Q: What does DFT-HSE06 give for a Zr atom (bonded to 6 O at 2.02 to 2.24 Å; 2.1 Å from the defect's centre; 0.8 Å into the amorphous ZrO2 from the interface) at an O vacancy (charge +2; 1.9 Å into the amorphous ZrO2 from the interface) in a stack of amorphous Al₂O₃ capped with amorphous ZrO₂ (remark: one small model of the interface; includes a wider rearrangement of the stack; atoms move off their sites; the defect has rebonded away from its first site)?
A: The IAO atomic charge of zirconium in the electronic ground state is 1.69 e.